crystal; space group; case; theory; resistivity times mean free path, ρλ (along c) [10⁻¹⁶ Ω m²]
YTiPt; P4/nmm; at the lattice parameters of YScPt; r²SCAN; 17.70
TaNb4; I4/mmm; on the lattice of TaMo4; GGA-PBEsol; 4.309